With HISS, we obtain for In₂CuAu₃Sn₃ in P3m1 an electronic density of states near the Fermi level (within about 0.4 eV) of 0.285 states/eV per atom.

With r2SCAN meta-GGA, we obtain for Fe₄Co₃Pd in I4₁/amd a magnetic moment of 2.28 μ_B/atom.

Calculations on a neutral O interstitial in Y₂Ni₂O₇ in Fd-3m (44 atoms per supercell) with r2SCAN meta-GGA yield a maximum atomic displacement in the host lattice of 0.657 Å.

Calculations on the (10-10) surface of CaHgSn in P63mc (16.6 Å film) with PET-OMat-S (machine-learned potential) yield an E_surf of 0.76 J m-2.

Calculations on Mo substituting for Ru (8-fold site) in V4Ru3Co in P4/mmm (1 in 12) with r2SCAN meta-GGA yield a lattice constant a of 2.990 Å, a lattice constant c of 11.73 Å, a ⟨d⟩ from the doped site to its 8 NNs of 2.578 Å and a change in average atomic volume of 0.152 %.

Calculations on Ti₂V₃Si₄ in P2₁/c with DFT (PBEsol) yield a heat of formation of -0.79 eV per atom.

With HISS, we obtain for substitutional Cd on the Cu site in Au₃Cu in Pm-3m (sublattice concentration 1/8) an electronic density of states near the Fermi level (within about 0.4 eV) of 0.236 states/eV per atom.

Calculations on Zn substituting for Ga in Hf2GaC in P63/mmc (1 in 8) with r²SCAN+SOC (remark: doubtful: it includes the strain energy of another functional's geometry) yield a substitutional energy of 0.95 eV.

With GAM, we obtain for TiNbZn₄ in F-43m an electronic density of states near the Fermi level (within about 0.4 eV) of 0.993 states/eV per atom.

Calculations on In₈N₂As₄BiSb in Cm with r2SCAN meta-GGA yield an average bond length from Sb to its 4 closest atoms of 2.804 Å and an average bond length from Bi to its 4 closest atoms of 2.864 Å.

Calculations on Mo substituting for Hf in HfPdCuGa in F-43m (1 in 8) with r2SCAN meta-GGA yield an electronic density of states near the Fermi level (within about 0.4 eV) of 0.307 states/eV per atom.

With PET-MAD-S 1.6 (machine-learned potential), we obtain for Nb₂VC₂ in P4/mbm a heat of formation of -0.42 eV per atom.

Calculations on substitutional Cr on the Ni site in NiTa₂O₆ in P4₂/mnm (with 25% chromium) with DFT (PBEsol) yield a total spin magnetic moment of the cell of 8.094 μ_B and a maximum site-projected spin moment of 2.494 μ_B.

Calculations on Ba₂Mg₃AlGe₄ in P-4m2 with r²SCAN+D3(BJ)-ATM+SOC yield a heat of formation of -0.51 eV per atom.

Calculations on Ag8In3 in C2/m with OFR2 (remark: doubtful: it includes the strain energy of another functional's geometry) yield a heat of formation of -0.05 eV per atom.

With r2SCAN meta-GGA, we obtain for substitutional P on the N site (site 1 of 4) in TiNbW₄N₆ in Pmm2 (sublattice concentration 1/12) an electronic density of states near the Fermi level (within about 0.4 eV) of 0.403 states/eV per atom.

Calculations on the neutral Y vacancy (next to 3 S and 3 Se) in Y₃SeS₂ in P-3m1 (24 atoms per supercell) with OFR2 yield an electronic density of states near the Fermi level (within about 0.4 eV) of 0.384 states/eV per atom.

Calculations on LiAlH₄ (001) in I4₁/a (film thickness 13.0 Å) with DFT (PBEsol) yield a calculated Eg^dir of 3.838 eV.

Calculations on Hf₄CuAg₃Ge₈ in I-42m with r2SCAN meta-GGA yield a density of 10.11 g/cm³, a ⟨dNN⟩ of 2.699 Å, a lattice constant a of 5.401 Å, a lattice constant c of 18.95 Å, an average bond length from Cu to its 8 closest atoms of 2.674 Å and an average bond length from Ag to its 8 closest atoms of 2.698 Å.

Calculations on neutral H in an interstitial position in SrCr₂As₂ in I4/mmm (25 atoms per supercell) with vdW-DF-C09 (remark: not the ground state) yield an electronic density of states near the Fermi level (within about 0.4 eV) of 0.696 states/eV per atom, a spin polarization near the Fermi level of -6.93 %, a total spin magnetic moment of the cell of 23.78 μ_B and a maximum site-projected spin moment of 2.536 μ_B.

Calculations on the (100) surface of stannite Cu2HgSiTe4 in I-42m (15.2 Å film) with BEEF-vdW yield an EA of 4.90 eV.

With r2SCAN meta-GGA, we obtain for Cd₂P₃I (010) in C2/c (film thickness 13.9 Å) an ionization potential of 4.64 eV.

Calculations on substitutional Ni on the Pd site (site 2 of 4) in WPd₉Zn₂ in P4/mmm (sublattice concentration 1/36) with DFT (PBEsol) yield an electronic density of states near the Fermi level (within about 0.4 eV) of 0.714 states/eV per atom, a spin polarization near the Fermi level of -5.66 % and a maximum site-projected spin moment of 0.541 μ_B.

With HSE06 hybrid DFT, we obtain for the neutral O vacancy in YSiO in R-3m (pure-element reservoirs, 24-atom supercell) (remark: doubtful: it includes the strain energy of another functional's geometry) a formation enthalpy of 6.22 eV.

With DFT (PBEsol), we obtain for NaNpCO5 in Pmn21 a maximum site-projected spin moment of 1.514 μ_B.

Calculations on YZr₃ in P6₃/mmc with SevenNet-l3i5 (machine-learned potential) yield a cell volume per atom of 25.6 Å3/atom.

With DFT (PBEsol), we obtain for the (100) surface of VNi3 in Pmmn (4.0 Å film) an E_vac − EF of 5.14 eV.

With OFR2, we obtain for a neutral As vacancy (site 5 of 5) in In5AlAs5Sb in P3m1 (36-atom cell, from the pure elements) (remark: doubtful: it includes the strain energy of another functional's geometry) a formation enthalpy of 2.91 eV.

Calculations on PtNiZn₃ (001) in C2/c (film thickness 8.6 Å) with HSE06 hybrid DFT yield an electronic density of states near the Fermi level (within about 0.2 eV) of 0.288 states/eV per atom.

Calculations on substitutional Na on the Mg site in MgCN₂ in R-3m (sublattice concentration 1/16) with rev-vdW-DF2 (remark: doubtful) yield a total spin magnetic moment of the cell of 0.498 μ_B and a maximum site-projected spin moment of 0.016 μ_B.

Calculations on TiMo₆ in C2/m with MACE-MPA-0 (machine-learned potential) yield a cell volume per atom of 15.7 Å3/atom.

With SG4, we obtain for the (11-20) surface of CsLaTe2 in R3m (7.0 Å film) an EA of 2.51 eV.